{"compound": "CaRuFeP2", "space_group": "#119", "method": "HSEsol", "DOS within ~0.2 eV of EF [states/eV per atom]": 0.224}
{"compound": "SrPdS2O", "space_group": "#63", "method": "r2SCAN", "DOS within ~0.2 eV of EF [states/eV per atom]": 0.414}
{"compound": "Ti4Mn", "space_group": "I4/m", "method": "r2SCAN", "DOS within ~0.2 eV of EF [states/eV per atom]": 1.114}
{"compound": "Sn4C2TeSe", "space_group": "#187", "system": "under an applied pressure of 9 GPa", "method": "HISS", "remark": "doubtful", "DOS within ~0.2 eV of EF [states/eV per atom]": 0.249}
{"compound": "Cd4SSe2Te", "space_group": "R3m", "method": "HSE06", "DOS within ~0.2 eV of EF [states/eV per atom]": 0.102}
{"compound": "Sn3S4Te2", "space_group": "P3m1", "method": "rev-vdW-DF2", "DOS within ~0.2 eV of EF [states/eV per atom]": 0.334}
{"compound": "Sr3Ag4Si2", "space_group": "#12", "method": "SG4", "DOS within ~0.2 eV of EF [states/eV per atom]": 0.479}
{"compound": "A15 Cr3Ru", "space_group": "#223", "method": "PBEsol", "DOS within ~0.2 eV of EF [states/eV per atom]": 1.431, "GH [GPa]": 113.5, "Young's modulus (Voigt–Reuss–Hill average) [GPa]": 301.3, "C11 [GPa]": 473.2, "C12 [GPa]": 198.5, "C44 [GPa]": 99.91}
{"compound": "TiIrCuAl5", "space_group": "#156", "system": "biaxially strained by +3% in the (0001) plane, cell otherwise fixed", "method": "PBEsol", "DOS within ~0.2 eV of EF [states/eV per atom]": 0.543, "ΔE vs. the undeformed cell [meV/atom]": 24.07, "average in-plane stress (tensile positive) [GPa]": 7.805}
{"compound": "cubic niobium-tin", "system": "(110)-plane biaxial strain: -3%", "method": "HSE06", "remark": "doubtful: the cells may differ in a second way, such as a distortion that only some of them made, so their differences needn't come from the stated change", "DOS within ~0.2 eV of EF [states/eV per atom]": 0.783}
{"compound": "orthorhombic Ag3Sn", "system": "(100)-plane biaxial strain: -2%", "method": "HISS", "DOS within ~0.2 eV of EF [states/eV per atom]": 0.194}
{"compound": "Ti5C2N3", "space_group": "#71", "method": "HSE06", "DOS within ~0.2 eV of EF [states/eV per atom]": 0.280}
{"compound": "CaCu6Si2", "space_group": "#123", "method": "BLYP", "DOS within ~0.2 eV of EF [states/eV per atom]": 0.280}
{"compound": "PtAu4Ag4", "space_group": "#139", "method": "LDA", "DOS within ~0.2 eV of EF [states/eV per atom]": 0.290}
{"compound": "Ca4Ag3Ge", "space_group": "R-3m", "system": "+1.6% uniaxial strain along [11-20], other dimensions held", "method": "r2SCAN", "DOS within ~0.2 eV of EF [states/eV per atom]": 0.423, "ΔE vs. the undeformed cell [meV/atom]": 1.340, "uniaxial stress σ (positive in tension) [GPa]": 1.220}
{"compound": "In3RbNa2BiAs", "space_group": "#156", "method": "PBEsol", "DOS within ~0.2 eV of EF [states/eV per atom]": 0.191}
{"compound": "ScTiFe2", "space_group": "#123", "method": "PBEsol", "DOS within ~0.2 eV of EF [states/eV per atom]": 0.877, "average band velocity magnitude at EF [10⁵ m/s]": 3.000, "maximum atom-resolved spin moment [Bohr magnetons]": 0.286}
{"compound": "manganese tetraboride", "space_group": "#58", "system": "(100)-plane biaxial strain: +2%", "method": "AM05", "DOS within ~0.2 eV of EF [states/eV per atom]": 0.189, "spin polarization ratio near the Fermi energy [%]": -21.11, "maximum atom-resolved spin moment [Bohr magnetons]": 0.572}
{"compound": "ordered Fe3Ga0.5In0.5", "space_group": "#123", "method": "r2SCAN+SOC", "DOS within ~0.2 eV of EF [states/eV per atom]": 0.547, "maximum atom-resolved spin moment [Bohr magnetons]": 2.673, "largest absolute orbital contribution to an atom's magnetic moment [Bohr magnetons]": 0.055}
{"compound": "ZrMoS4", "space_group": "#12", "method": "LDA (VWN)", "DOS within ~0.2 eV of EF [states/eV per atom]": 0.639}
{"compound": "SrPtPb6", "space_group": "#123", "method": "OFR2", "DOS within ~0.2 eV of EF [states/eV per atom]": 0.488}
{"compound": "infinite-layer SrCuO2", "space_group": "P4/mmm", "system": "at 8 GPa", "method": "r2SCAN", "DOS within ~0.2 eV of EF [states/eV per atom]": 0.168, "average band velocity magnitude at EF [10⁵ m/s]": 7.031}
{"compound": "Ti5Mo4Al", "space_group": "#123", "method": "LDA", "DOS within ~0.2 eV of EF [states/eV per atom]": 1.289}
{"compound": "MoCuAl2", "space_group": "#123", "system": "(100)-plane biaxial strain: +1.2%", "method": "PBEsol", "DOS within ~0.2 eV of EF [states/eV per atom]": 0.670, "average band velocity magnitude at EF [10⁵ m/s]": 3.193, "ΔE vs. the undeformed cell [meV/atom]": 2.244, "average in-plane stress (tensile positive) [GPa]": 2.074}